First-principles data

HSE06@PBE predicts that ordered Hf₀.₅Zr₀.₅O₂(100) [No. 119] (4.0 Å film) has an IP of 8.32 eV. r2SCAN+rVV10 predicts that Au replacing Ir (AuIr) in IrCo₃Si₄ [No. 146] (1 in 4) has a substitution energy E_sub of 2.98 eV.